First-principles data

When HfCl4 adsorbed on a full inhibitor layer of acetylacetone (enol) (bound by Hacac → C5H7O2* + ½ H2; 3.4 per nm²), less one molecule per cell, on TiN (100), bare (supercell area 1.78 nm², p_gas = 10 Pa) is calculated with transition-state theory on r2SCAN+rVV10 (remark: not checked against measurements; it binds more strongly between the inhibitors; with estimated vibrations), the log10 of the equilibrium fractional coverage by the intact molecule, ignoring reactions (250 °C) is -9.9.
When the reaction Rh(CH3C(O)CHC(CH2)O)(acac)2* → Rh(acac)2* + CH3C(O)CHC(CH2)O* on Si-terminated MnP-type RhSi(011) (axes b < a < c) (acac: acetylacetonate) is calculated with RPBE//rev-vdW-DF2 (remark: the barrier may be too low, as DFT didn't follow the whole path; the saddle is mainly another motion than the bond's breaking), the activation barrier from the adsorbed reactant is 1.17 eV.
We ran ωB97M-V//r2SCAN+rVV10 on an inhibitor layer of trichloro(propyl)silane (bound by Si(nPr)Cl3 + H* → SiC3H7Cl2* + HCl) on OH-terminated amorphous SiO2 (4.1 OH nm⁻²) (A = 1.45 nm² per cell) (remark: r2SCAN+rVV10 missed its lab check on layers' densities and losses; one patch of a glass that a learned potential made; the slab has a lower form; this layer may not form) and found that its saturation coverage (until sites run out or further molecules gain over 0.5 eV less than the first) is 2.8 molecules per nm².
We ran RPBE//rev-vdW-DF2 on the elementary step *SiCl4 → *SiCl3 + *Cl on tetragonal-phase MoSi2(110) with mixed Mo/Si termination (remark: the barrier may be too low, as DFT didn't follow the whole path) and found that its activation barrier from the adsorbed reactant is 0.25 eV and its energy of the transition state relative to the gas-phase reactant is -0.12 eV.